Calculations on the initial uptake of (benzene)(1,3-cyclohexadiene)ruthenium after the inhibitor butanethiol (100 Pa; a layer with a one-molecule gap in each cell wherever it stays) on TiN(100) (bare) vs. a-Si₃N₄ (NH₂: 4.3 nm⁻², NH: 4.3 nm⁻²) (precursor partial pressure 10 Pa) with transition-state theory on optB88-vdW//r2SCAN+rVV10 (no better than guessing on published processes) (remark: r2SCAN+rVV10 missed its lab check on sticking probabilities; first steps on ideal surfaces, not a film's selectivity; one patch of a glass that a learned potential made; the limits are for a further step that takes 1 s or no time; the slab has a lower form; this approach missed its lab check on selectivity; uptake on Si3N4 may be too low; uptake on TiN(100) is rough) yield a lower end of the estimated range of log10 of the TiN(100) versus Si₃N₄ uptake-rate ratio at 150 °C of -34.5, a lower end of the estimated range of log10 of the TiN(100) versus Si₃N₄ uptake-rate ratio at 250 °C of -27.9, a lower end of the estimated range of log10 of the TiN(100) versus Si₃N₄ uptake-rate ratio at 350 °C of -23.5, a log10 of the TiN(100)/Si₃N₄ uptake rate ratio, upper limit, at 150 °C of -29.1, a log10 of the TiN(100)/Si₃N₄ uptake rate ratio, upper limit, at 250 °C of -20.8 and a log10 of the TiN(100)/Si₃N₄ uptake rate ratio, upper limit, at 350 °C of -16.1.